First-principles data

compound, space group, system, functional, remark, result
Zn4MgS5, "R3m, #160", "(11-20) facet, d_slab = 7.8 Å", r2SCAN, -, average nearest-neighbor distance 2.285 Å; slab thickness between the outermost nuclei 6.266 Å; shortest interatomic contact 2.245 Å
PdCo, "R-3m, #166", "(11-20) facet, d_slab = 6.7 Å", PBE, -, average nearest-neighbor distance 2.507 Å; slab thickness between the outermost nuclei 5.447 Å; shortest interatomic contact 2.354 Å
wurtzite InN, P63mc, "(10-10) surface, 12.4 Å film", PBE, -, average nearest-neighbor distance 2.135 Å; slab thickness between the outermost nuclei 10.37 Å; shortest interatomic contact 2.062 Å
Cd2Be2S3Te, P3m1, "(11-20) surface, 5.9 Å film", PBE, -, average nearest-neighbor distance 2.271 Å; slab thickness between the outermost nuclei 5.211 Å; shortest interatomic contact 2.026 Å
wurtzite gallium phosphide, "P6_3mc, #186", "(10-10) facet, d_slab = 10.0 Å", r2SCAN, -, average nearest-neighbor distance 2.312 Å; slab thickness between the outermost nuclei 8.165 Å; shortest interatomic contact 2.245 Å
epsilon-dititanium nitride, -, "(001) facet, d_slab = 7.5 Å", PBEsol, -, average nearest-neighbor distance 1.993 Å; slab thickness between the outermost nuclei 5.993 Å; shortest interatomic contact 1.909 Å
Cd3Pd, "Pm-3m, #221", "(111) facet, d_slab = 7.2 Å", PBEsol, -, average nearest-neighbor distance 2.853 Å; slab thickness between the outermost nuclei 5.098 Å; shortest interatomic contact 2.763 Å
In2CO, P3m1, "(11-20) surface, 3.7 Å film", PBE, -, average nearest-neighbor distance 2.108 Å; slab thickness between the outermost nuclei 2.673 Å; shortest interatomic contact 2.089 Å
Fe2SbAsS2, P-1, "(010) surface, 10.8 Å film", PBEsol, doubtful, average nearest-neighbor distance 2.221 Å; slab thickness between the outermost nuclei 9.243 Å; shortest interatomic contact 2.113 Å
Cd3S2Te, P-3m1, "(11-20) surface, 4.0 Å film", PBE, -, average nearest-neighbor distance 2.515 Å; slab thickness between the outermost nuclei 3.460 Å; shortest interatomic contact 2.337 Å
YSbI6, R3, "sheet, 2 layers", r2SCAN+D3(BJ), -, average nearest-neighbor distance 3.027 Å; thickness excluding van der Waals radii 10.45 Å; mean interlayer distance 6.944 Å
Mo2W2Nb, "Cm, #8", "(010) facet, d_slab = 4.5 Å", PBE, -, average nearest-neighbor distance 2.583 Å; slab thickness between the outermost nuclei 2.445 Å; shortest interatomic contact 2.553 Å
tantalum digermanide, -, "(0001) slab, thickness ~9 Å, Si replacing the outermost Ge atoms", PBEsol, -, average nearest-neighbor distance 2.580 Å; thickness excluding van der Waals radii 6.913 Å; distance from a substituted site to the nearest host atom in the film 2.691 Å
MnP-type palladium monogermanide, "Pnma, #62", "(001) facet, d_slab = 6.3 Å", PBE, -, average nearest-neighbor distance 2.512 Å; slab thickness between the outermost nuclei 5.147 Å; shortest interatomic contact 2.506 Å
Sn2SeTe, "C2/m, #12", "freestanding sheet, layer count 1", rev-vdW-DF2, -, average nearest-neighbor distance 2.821 Å; thickness excluding van der Waals radii 3.230 Å; unit-cell edge length a 4.421 Å; cell parameter along the b axis 8.811 Å
ZrHfCN, "R3m, #160", "(11-20) facet, d_slab = 8.1 Å", PBEsol, -, average nearest-neighbor distance 2.184 Å; slab thickness between the outermost nuclei 6.455 Å; shortest interatomic contact 2.118 Å
SnSTe, "P3m1, #156", "freestanding sheet, 4-layer-thick film", PBE+D3(BJ), -, average nearest-neighbor distance 2.737 Å; thickness excluding van der Waals radii 21.76 Å; mean interlayer distance 6.198 Å
BiSbTe3, R3m, "sheet, 2 layers", r2SCAN+D3(BJ), -, average nearest-neighbor distance 3.056 Å; thickness excluding van der Waals radii 17.88 Å; mean interlayer distance 10.43 Å
tungsten, -, "(111) facet, d_slab = 10.9 Å", PBEsol, -, average nearest-neighbor distance 2.600 Å; slab thickness between the outermost nuclei 9.479 Å; shortest interatomic contact 2.483 Å
Ti2Te2P, "R-3m, #166", "freestanding sheet, layer count 1", r2SCAN+D3(BJ), -, average nearest-neighbor distance 2.593 Å; thickness excluding van der Waals radii 6.282 Å; unit-cell edge length a 3.622 Å
MoWSi4, "P4/mmm, #123", "(101) facet, d_slab = 8.9 Å", PBEsol, -, average nearest-neighbor distance 2.541 Å; slab thickness between the outermost nuclei 7.640 Å; shortest interatomic contact 2.513 Å
Cd4S2SeTe, "Cm, #8", "(010) facet, d_slab = 10.7 Å", r2SCAN, -, average nearest-neighbor distance 2.567 Å; slab thickness between the outermost nuclei 9.631 Å; shortest interatomic contact 2.447 Å
TiSi, -, "(100) film, about 10 Å thick, with Al for the outermost Si", PBE, -, average nearest-neighbor distance 2.491 Å; thickness excluding van der Waals radii 8.373 Å; distance from a substituted site to the nearest host atom in the film 2.464 Å
AgInSe2, P4/nmm, "(100) surface, 5.9 Å film", PBEsol, -, average nearest-neighbor distance 2.666 Å; slab thickness between the outermost nuclei 4.083 Å; shortest interatomic contact 2.567 Å